We ran DFT (r2SCAN) on Ti2NiGa3 (Pmm2) and found that its enthalpy of formation is -0.46 eV/atom. We ran DFT (r2SCAN) on Y4Ni2Pd (I-42d) and found that its enthalpy of formation is -0.40 eV/atom. We ran DFT (r2SCAN) on Sc5Te2 (Cmcm) and found that its enthalpy of formation is -0.75 eV/atom. When Hf3ZrAu2 (P4mm) is calculated with DFT (r2SCAN), the enthalpy of formation is -0.46 eV/atom. When Ca3RhPd2 (Cmmm) is calculated with DFT (r2SCAN), the enthalpy of formation is -0.54 eV/atom. When Sr8Fe2Ru2O13 (C2/m) is calculated with r²SCAN+U, the enthalpy of formation is -2.47 eV/atom. When K2ScPaSe4 (P2/m) is calculated with r²SCAN+rVV10, the enthalpy of formation is -1.71 eV/atom. When Fe2Rh3Ir5 (C2/m) is calculated with DFT (r2SCAN), the enthalpy of formation is -0.08 eV/atom. When LaYCu2Bi4 (P4mm) is calculated with r²SCAN+rVV10, the enthalpy of formation is -0.57 eV/atom. We ran DFT (r2SCAN) on CoNiPt2 (Pmmm) and found that its enthalpy of formation is -0.14 eV/atom. We ran r²SCAN+rVV10 on Cs2KPuBr6 (Fm-3m) and found that its enthalpy of formation is -2.00 eV/atom. When PdPtB (P2/m) is calculated with DFT (r2SCAN), the enthalpy of formation is -0.32 eV/atom.